First-principles data

rhombohedral ordered Cs0.5K0.5O4Br0.5Cl0.5 (No. 160) was studied in MN12-SX, where its calculated energy band gap equals 6.19 eV.
CrRu6Sn (P4/mmm) was studied in MS1, where its calculated energy band gap equals 0.00 eV.
Within DFT (r2SCAN), Cu3Au-type SnPt3 (applied [110]–[001] shear of +5.4%) is found to have a calculated energy band gap of 0.00 eV.
Within OFR2, W (Pm-3n) is found to have a calculated energy band gap of 0.00 eV. Experimentally, W (Pm-3n) has a band gap of 0 eV (β, a metal, no gap).
Within DFT (r2SCAN), Co4SnGe (Pmc21) is found to have a calculated energy band gap of 0.00 eV.
Within AM05, triclinic B5P2AsSb2 (No. 1) (P1 ordering, 56% unlike pairs) is found to have a calculated energy band gap of 0.90 eV.
Within OFR2, Cu2HgSiS4 (I-42m) (at 4 GPa) is found to have a calculated energy band gap of 0.63 eV.
Within SG4, SO2 (Ima2) is found to have a calculated energy band gap of 3.28 eV.
Within PBEsol+DMFT, rhombohedral HgRh3La2 (No. 166) is found to have a calculated energy band gap of 0.00 eV.
tetragonal UCs2S4 (No. 139) was studied in hybrid DFT (HSE06), where its calculated energy band gap equals 1.52 eV.
Within hybrid DFT (HSE06), tetragonal potassium monouranate (No. 139) (+2% (100) biaxial strain) is found to have a calculated energy band gap of 3.91 eV.
Cs3KO8 (C2) was studied in AM05, where its calculated energy band gap equals 0.00 eV.
tetragonal InPt2U (No. 139) was studied in OFR2, where its calculated energy band gap equals 0.00 eV.
orthorhombic PdZrSi (No. 62) (at 6 GPa) was studied in hybrid DFT (HSE06), where its calculated energy band gap equals 0.00 eV.
rhombohedral Sn3In3Au4Sb2 (No. 160) (ε_biax = +1% in the (0001) plane, all other strains zero) was studied in DFT (PBEsol), where its calculated energy band gap equals 0.00 eV.
trigonal Sn3HfS6Se2 (No. 156) (ε_biax = +3% in the (10-10) plane, all other strains zero) was studied in HSE03, where its calculated energy band gap equals 0.95 eV.